Simulation summary

When 4H-germanium (initial space group P63/mmc) is calculated with r²SCAN-L, the energy relative to the diamond cubic phase is 11.50 meV/atom.